cubic spinel CdIn$_2$O$_4$, (110)-plane biaxial strain: +1% by PET-OMat-S (machine-learned potential) -> elastic strain energy 1.790 meV atom⁻¹, average in-plane normal stress (+ tensile, − compressive) 1.952 GPa
cubic BaF$_2$ (No. 225), (001)-plane biaxial strain: -2% by PBEsol -> elastic strain energy 5.513 meV atom⁻¹, average in-plane normal stress (+ tensile, − compressive) -2.027 GPa
ordered Ge$_{0.25}$Si$_{0.75}$C (No. 115), uniaxial [001] strain of +3% by PET-OMat-S (machine-learned potential) -> elastic strain energy 9.273 meV atom⁻¹, applied uniaxial stress (σ > 0 for tension) 9.288 GPa
C (Fd-3m), +1.2% uniaxial strain along [111] by LDA -> elastic strain energy 2.387 meV atom⁻¹, applied uniaxial stress (σ > 0 for tension) 14.59 GPa